When WTi₃O₈ (space group P2/m) (+1.5% [010]/[001] shear strain) is calculated with PET-OMat-S (machine-learned potential), the ΔE vs. the undeformed cell is -0.333 meV/atom and the τ is 0.678 GPa.

When In₂AsP (space group P3m1) (under biaxial strain of +2% in the (0001) plane, other dimensions fixed) is calculated with PET-OMat-S (machine-learned potential), the ΔE vs. the undeformed cell is 8.593 meV/atom and the average in-plane stress (σ_xx + σ_yy)/2 (tensile > 0) is 2.341 GPa.

We ran rVV10 on PbZrO3 (space group P4mm) (+2.4% biaxial strain in the (100) plane) and found that its ΔE vs. the undeformed cell is 10.92 meV/atom and its average in-plane stress (σ_xx + σ_yy)/2 (tensile > 0) is 4.628 GPa.

When In₆AlAs₄Sb₃ (space group R3m) (under biaxial strain of +2% in the (0001) plane) is calculated with PET-OMat-S (machine-learned potential), the ΔE vs. the undeformed cell is 6.924 meV/atom and the average in-plane stress (σ_xx + σ_yy)/2 (tensile > 0) is 1.730 GPa.

When In₃Ga₂N₅ (space group Cm) (+1.5% axial strain in the [010] direction) is calculated with GFN1-xTB (tight binding), the ΔE vs. the undeformed cell is 1.055 meV/atom and the σ (uniaxial, tension positive) is 1.473 GPa.

We ran SevenNet-0 (machine-learned potential) on MnRuCo2Pt2Ni2 (space group P4/mmm) (-3.6% biaxial strain in the (001) plane) and found that its ΔE vs. the undeformed cell is 9.996 meV/atom and its average in-plane stress (σ_xx + σ_yy)/2 (tensile > 0) is -4.211 GPa.

When In₂Ga₃As₅ (space group R3m) (under biaxial strain of +3% in the (0001) plane, other dimensions fixed) is calculated with PET-MAD-S 1.6 (machine-learned potential), the ΔE vs. the undeformed cell is 18.63 meV/atom and the average in-plane stress (σ_xx + σ_yy)/2 (tensile > 0) is 3.762 GPa.

We ran CHGNet 0.3.0 (machine-learned potential) on WSiC₂ (space group P6₃mc) (+3% axial strain in the [112̄0] direction) and found that its ΔE vs. the undeformed cell is 4.635 meV/atom and its σ (uniaxial, tension positive) is 4.473 GPa.